With optB88-vdW, we obtain for BiFeAl2O6 (R3) (remark: not the ground state) a maximum site-projected spin moment of 4.005 Bohr magnetons.